- cubic RuAl (Pm-3m), vacancy-assisted rhodium migration, Ru-site species + V_Ru pair, chemical-potential range cut off by elemental precipitation or spontaneous vacancies, stability against other compounds not imposed: r2SCAN meta-GGA (remark: this method missed its lab check; diffusion in real samples may be far faster) activation energy of diffusion with equilibrium vacancies (Ru-rich) 3.90 eV, activation energy of diffusion with equilibrium vacancies (Al-rich) 2.48 eV
- gaseous SnF4, name: tin tetrafluoride: binary-encounter-Bethe (BEB) theory on G0W0 levels//ωB97X-D3(BJ) (remark: not checked against measurements) electron energy at the peak of the ionization cross section 112 eV